Simulation summary

Mn1 Na2 S1 Sn1 Te3 (Cm) was studied in HSE06 (remark: doubtful: it includes the strain energy of another functional's geometry), where its formation energy equals -0.6 eV per atom. Within LDA, Be1 Sb2 Si1 (I-42d) is found to have a hole mass (harmonic mean over directions) of 0.158 m_e.